DFT results

Crystal	Symmetry	Theory	Volume per atom [A^3/atom]
lanthanum yttrium oxide (LaYO3)	P-6m2	PBEsol	20.3